Computed values

amorphous WO₃, OH coverage 4.1 nm⁻² (native WOx model), bis(2,4-dimethylpentadienyl)ruthenium adsorbed, slab cell with a surface area of 1.46 nm² / r2SCAN+rVV10 (remark: one patch of a glass that a learned potential made) / shortest Ru–H distance between the molecule and the surface (Ru in the molecule, H in the surface) 2.43 Å / Q_Bader(adsorbate) 0.14 e